crystal & system & theory & remark & result \\
\hline
gas-phase reaction Ni(EtCp)2 → NiH(EtCp) + cyclo[C(CHCH3)CHCHCHCH] & - & optB88-vdW//ωB97M-V & the same calculation in ωB97M-V missed its lab check on main-group barriers; the saddle lies below the separated products; a bond opens before this saddle, over an unknown barrier & enthalpy of activation at 298 K for a single step 175.0 kJ/mol \\
gas-phase reaction Ti(N(CH3)2)4 + cyclo[CH2SiH2CH2SiH2] → Ti(CH2SiH2CH2SiH2N(CH3)2)(N(CH3)2)3 & second reactant: a molecular model of a carbosilane ring of two Si; surface modeled: a low-k organosilicate & ωB97M-V//ωB97X-D3(BJ) & not checked against measurements; another of the model's groups binds in the highest saddle, which may lie too low & enthalpy of activation at 298 K (singlet pathway, from separated reactants) 61.7 kJ/mol \\
the gas-phase protolysis CoCp(CO)2 + CH3OH → Co(CH3O)(CO)2 + CpH & - & PW6B95-D3(BJ)//ωB97X-D3(BJ) & the same calculation in ωB97M-V missed its lab check on activation energies & enthalpy of activation at 298 K (singlet pathway, from separated reactants) 154.8 kJ/mol \\
gas-phase reaction Hf(CH3O)(MeCp)2(CH3) + C6H5OH → Hf(OC6H5)(CH3O)(MeCp)2 + CH4 & second reactant: a molecular model of a phenolic hydroxyl; surface modeled: an oxidised carbon mask, or a resist & PW6B95-D3(BJ)//ωB97X-D3(BJ) & not checked against measurements & enthalpy of activation at 298 K (singlet pathway, from separated reactants) 25.0 kJ/mol \\
gas-phase reaction Zr(iPr)(OMe)3 → ZrH(OMe)3 + propene & - & r2SCAN-D4//PBE0-D3(BJ) & not checked against measurements & ΔH‡ (298 K), one step 122.7 kJ/mol \\
gas-phase reaction SbH2(nPr) → SbH3 + propene & - & PBE0-D3(BJ) & not checked against measurements & ΔH‡ (298 K), one step 231.6 kJ/mol; ΔS‡ (298 K, 1 bar), one step 3 J/(mol K) \\
gas-phase reaction Ti(MeCp)(OtBu)3 → Ti(MeCp)(OH)(OtBu)2 + Me2C=CH2 & - & ωB97M-V//PBE0-D3(BJ) & not checked against measurements & ΔH‡ (298 K), one step 228.5 kJ/mol; one-step activation free energy at 298 K and 1 bar 227 kJ/mol; one-step activation free energy at 500 K and 1 bar 226 kJ/mol; one-step activation free energy at 700 K and 1 bar 224 kJ/mol \\
the gas-phase reaction Si2Cl6 + HF → Si(SiCl3)FCl2 + HCl & - & r2SCAN-D4//PBE0-D3(BJ) & not checked against measurements; the barrier from the reactants' complex may be much higher & ΔH‡ (298 K), one step, relative to separated reactants 84.2 kJ/mol \\
gas-phase addition of SiH$_4$ to OsO$_4$ to form OsO$_2$(SiH$_3$O)(OH) & - & PW6B95-D3(BJ)//ωB97X-D3(BJ) & not checked against measurements & enthalpy of activation at 298 K (singlet pathway, from separated reactants) 61.9 kJ/mol \\
gas-phase reaction PH2(iPr) → PH3 + propene & - & r2SCAN-D4//PBE0-D3(BJ) & not checked against measurements & ΔH‡ (298 K), one step 254.1 kJ/mol \\
gas-phase reaction Al(CH3CH(CH2)CH3)2(EtCp) → Al(CH3CH(CH2)CH3)(EtCp)(CH3) + CH3CHCH2 & - & optB88-vdW//PBE0-D3(BJ) & the same calculation in ωB97M-V missed its lab check on main-group barriers; a bond opens before this saddle, over an unknown barrier & enthalpy of activation at 298 K for a single step 151.0 kJ/mol \\
gas-phase reaction Ga(OEt)3 → GaH(OEt)2 + MeCHO & - & CCSD(T)//PBE0-D3(BJ) & not checked against measurements & ΔH‡ (298 K), one step 155.2 kJ/mol \\
gas-phase ligand exchange Cu(iPr-amd) + SiH2Cl2 → CuCl + SiH2ClN(C(CH3)(NCH(CH3)2))(CH(CH3)2) & iPr-amd: N,N'-diisopropylacetamidinate & r2SCAN-D4//ωB97X-D3(BJ) & not checked against measurements; the saddle lies below the separated products; a lower saddle may exist & enthalpy of activation at 298 K (singlet pathway, from separated reactants) -67.8 kJ/mol \\
gas-phase reaction IrF5 + H2 → IrHF4 + HF & - & ωB97M(2)//PBE0-D3(BJ) & not checked against measurements; oxidative addition wasn't searched & ΔH‡ (298 K), one step, relative to separated reactants 2.7 kJ/mol \\
gas-phase reaction BMe2(OEt) → BHMe2 + MeCHO & - & PBE0-D3(BJ) & not checked against measurements & ΔH‡ (298 K), one step 219.1 kJ/mol; ΔS‡ (298 K, 1 bar), one step 1 J/(mol K) \\
gas-phase reaction TiCp(OMe)3 + H2O → TiCp(OH)(OMe)2 + MeOH & - & ωB97M(2)//PBE0-D3(BJ) & not checked against measurements; the barrier from the reactants' complex may be much higher & ΔH‡ (298 K), one step, relative to separated reactants 25.9 kJ/mol \\
gas-phase reaction TaCl4(NiPr2) → TaCl4(NHiPr) + propene & - & PBE0-D3(BJ) & not checked against measurements & ΔH‡ (298 K), one step 199.9 kJ/mol; ΔS‡ (298 K, 1 bar), one step 19 J/(mol K) \\
gas-phase reaction TaI5 + H2 → TaHI4 + HI & - & ωB97M-V//PBE0-D3(BJ) & not checked against measurements & ΔH‡ (298 K), one step, relative to separated reactants 86.5 kJ/mol; activation Gibbs energy ΔG‡ at 298 K and 1 bar for a single step, with separated reactants as the zero of energy 122 kJ/mol; activation Gibbs energy ΔG‡ at 500 K and 1 bar for a single step, with separated reactants as the zero of energy 148 kJ/mol; activation Gibbs energy ΔG‡ at 700 K and 1 bar for a single step, with separated reactants as the zero of energy 174 kJ/mol \\
the gas-phase oxidative addition MoCp2 + SiH2Cl2 → Mo(SiH2Cl)Cp2Cl & - & PW6B95-D3(BJ)//ωB97X-D3(BJ) & the same calculation in ωB97M-V missed its lab check on activation energies & transition-state enthalpy relative to the separated reactants at 298 K for the triplet pathway -18.7 kJ/mol \\
gas-phase reaction TiH(NMe2)3 → Ti(NMe2)2 + HNMe2 & - & CCSD(T)//PBE0-D3(BJ) & not checked against measurements; the saddle lies below the separated products; the products need a change of spin & ΔH‡ (298 K), one step 205.9 kJ/mol \\
the gas-phase reaction SiH2(CH3)2 → SiHCH3 + CH4 & - & ωB97M(2)//PBE0-D3(BJ) & the same calculation in ωB97M-V missed its lab check on main-group barriers & enthalpy of activation at 298 K for a single step 316.1 kJ/mol \\
gas-phase reaction Si2Cl6 + H2O → Si(SiCl3)Cl2(OH) + HCl & - & PBE0-D3(BJ) & not checked against measurements; the barrier from the reactants' complex may be much higher & ΔH‡ (298 K), one step, relative to separated reactants 58.5 kJ/mol; ΔS$_{act}$ at 298 K, 1 bar (one step, reactants at infinite separation) -147 J/(mol K) \\
gas-phase reaction TeEt2 + H2O → TeEt(OH) + C2H6 & - & r2SCAN-D4//PBE0-D3(BJ) & not checked against measurements; the barrier from the reactants' complex may be much higher & ΔH‡ (298 K), one step, relative to separated reactants 234.1 kJ/mol \\
gas-phase abstraction reaction of WCl$_5$ with CH$_3$ to give WCl$_4$ and CH$_3$Cl & - & r2SCAN-D4//ωB97X-D3(BJ) & the same calculation in ωB97M-V missed its lab check on activation energies; strong spin-orbit coupling is left out & transition-state enthalpy relative to the separated reactants at 298 K for the triplet pathway -7.0 kJ/mol \\
the gas-phase reaction H2O + Si(OCH3)(OSiH3)3 → Si(OH)(OSiH3)3 + CH3OH & second reactant: a molecular model of a methoxy group; surface modeled: silica & r2SCAN-D4//ωB97X-D3(BJ) & not checked against measurements & enthalpy of activation at 298 K (singlet pathway, from separated reactants) 259.6 kJ/mol \\
gas-phase reaction Si(CH3)3(N(CH3)2) + Si(NH2)(OSiH3)3 → Si(CH3)3(NH2) + Si(OSiH3)3(N(CH3)2) & second reactant: a molecular model of an amino group on oxide; surface modeled: silicon oxynitride & PBE0-D3(BJ)//ωB97X-D3(BJ) & not checked against measurements; part of the path wasn't followed, so the barrier may be higher & enthalpy of activation at 298 K (singlet pathway, from separated reactants) 74.6 kJ/mol \\
TiF4 + (CH3)2NNH2 → Ti(CH3N(CH3)NH)F3 + HF (protonolysis, gas phase) & - & PBE0-D3(BJ)//ωB97X-D3(BJ) & the same calculation in ωB97M-V missed its lab check on activation energies; the saddle lies below the separated products & enthalpy of activation at 298 K (singlet pathway, from separated reactants) 19.3 kJ/mol \\
vapor-phase ligand metathesis of WCl$_5$ with Zn(C$_2$H$_5$)$_2$ giving W(C$_2$H$_5$)Cl$_4$ and Zn(C$_2$H$_5$)Cl & - & PBE0-D3(BJ)//ωB97X-D3(BJ) & not checked against measurements; strong spin-orbit coupling is left out & enthalpy of activation at 298 K (doublet pathway, from separated reactants) -23.4 kJ/mol \\
gas-phase ligand exchange MoH2Cp2 + SiH3N(CH3)2 → MoH(N(CH3)2)Cp2 + SiH4 & - & r2SCAN-D4//ωB97X-D3(BJ) & not checked against measurements; part of the path wasn't followed, so the barrier may be higher & enthalpy of activation at 298 K (singlet pathway, from separated reactants) 212.8 kJ/mol \\
the gas-phase protolysis Ru(EtCp)(dmpd) + CH3OH → Ru(CH3O)(dmpd) + EtCpH & EtCpH: 1-ethylcyclopentadiene, dmpd: 2,4-dimethylpentadienyl & PBE0-D3(BJ)//ωB97X-D3(BJ) & the same calculation in ωB97M-V missed its lab check on activation energies; the saddle lies below the separated products & enthalpy of activation at 298 K (singlet pathway, from separated reactants) 151.6 kJ/mol \\
gas-phase reaction SiH3(NMe2) + HF → SiH3F + HNMe2 & - & ωB97M-V//PBE0-D3(BJ) & not checked against measurements; the barrier from the reactants' complex may be much higher & ΔH‡ (298 K), one step, relative to separated reactants 2.8 kJ/mol; activation Gibbs energy ΔG‡ at 298 K and 1 bar for a single step, with separated reactants as the zero of energy 49 kJ/mol; activation Gibbs energy ΔG‡ at 500 K and 1 bar for a single step, with separated reactants as the zero of energy 81 kJ/mol; activation Gibbs energy ΔG‡ at 700 K and 1 bar for a single step, with separated reactants as the zero of energy 113 kJ/mol \\
gas-phase reaction MoO2Br2 + B(OH)(OSiH3)2 → MoO(OB(OSiH3)2)(OH)Br2 & second reactant: a molecular model of boron's hydroxyl; surface modeled: silica & PW6B95-D3(BJ)//ωB97X-D3(BJ) & not checked against measurements; part of the path wasn't followed, so the barrier may be higher & enthalpy of activation at 298 K (singlet pathway, from separated reactants) 81.9 kJ/mol \\